We ran PBEsol on randomly placed Si atoms on W sites in W2N [I41/amd] (6.2 per 100 lattice sites, or 9% of the W sites) (remark: many defects may have changed form on relaxing) and found that its typical nearest-neighbor distance d(Si–Si) is 3.15 Å, its typical distance d(Si–N) to the closest N atom is 1.86 Å, its typical distance d(Si–W) to the closest W atom is 2.49 Å, its typical nearest-neighbor distance d(N–N) is 2.76 Å, its typical distance d(N–W) to the closest W atom is 2.09 Å and its typical nearest-neighbor distance d(W–W) is 2.72 Å. When randomly located silicon vacancy defects (V_Si) in Hf2Si [I4/mcm, tetragonal] (6.2 defects per 100 lattice sites, i.e. 19% of the Si sublattice) is calculated with PBEsol, the typical nearest-neighbor distance d(Si–Si) is 2.56 Å, the typical distance d(Si–Hf) to the closest Hf atom is 2.74 Å and the typical nearest-neighbor distance d(Hf–Hf) is 2.87 Å. We ran PBEsol on ZrSi in the amorphous state (melted and then quenched) (remark: a learned potential made the glass) and found that its typical Si–Si NN distance is 2.45 Å, its characteristic distance from Si to its nearest Zr neighbour is 2.66 Å and its typical Zr–Zr NN distance is 3.10 Å. When randomly distributed substitutional Si on Mo sites in Mo [Im-3m, cubic] (3.0 defects per 100 lattice sites) is calculated with PBEsol, the typical nearest-neighbor distance d(Si–Si) is 5.27 Å, the typical distance d(Si–Mo) to the closest Mo atom is 2.69 Å and the typical nearest-neighbor distance d(Mo–Mo) is 2.68 Å. When randomly distributed substitutional Ir on Si sites in IrSi [Pnma, orthorhombic] (6.0 defects per 100 lattice sites, i.e. 12% of the Si sublattice) is calculated with PBEsol (remark: a cell changed shape, which a film might not allow), the typical nearest-neighbor distance d(Si–Si) is 2.72 Å, the typical distance d(Si–Ir) to the closest Ir atom is 2.39 Å and the typical nearest-neighbor distance d(Ir–Ir) is 2.65 Å. We ran PBEsol on Co80Si20 in the amorphous state (melt-quenched, begun with parallel moments) (remark: a learned potential made the glass) and found that its typical Si–Si NN distance is 2.83 Å, its characteristic distance from Si to its nearest Co neighbour is 2.24 Å and its typical Co–Co NN distance is 2.32 Å. When randomly distributed substitutional Si on W sites in W [Im-3m, cubic] (3.0 defects per 100 lattice sites) is calculated with PBEsol, the typical nearest-neighbor distance d(Si–Si) is 5.32 Å, the typical distance d(Si–W) to the closest W atom is 2.71 Å and the typical nearest-neighbor distance d(W–W) is 2.71 Å. We ran PBEsol on randomly placed Si atoms on Ir sites in Ir [Fm-3m] (2.9 per 100 lattice sites) and found that its typical nearest-neighbor distance d(Si–Si) is 4.51 Å, its typical distance d(Si–Ir) to the closest Ir atom is 2.62 Å and its typical nearest-neighbor distance d(Ir–Ir) is 2.69 Å.